Computed values

[GGA-PBEsol] ordered Sn0.5GeSi1.5N4 in Pm: unit-cell parameter a = 7.853 Å, b = 3.044 Å, lattice constant c = 8.007 Å
[GGA-PBEsol] copper chromium selenide (CuCr2Se4) in I41/amd, Al-for-Cu substitution (AlCu), 1 in every 4 substituted: unit-cell parameter a = 7.282 Å, lattice constant c = 10.29 Å, average nearest-neighbor distance at the 4-coordinate dopant site = 2.399 Å, lattice volume change on a per-atom basis = 2.168 %